First-principles data

According to PBEsol, the (10-11) surface of Li2BaCd2Ge2 in R-3m (7.8 Å film) has a vacuum work function of 3.40 eV.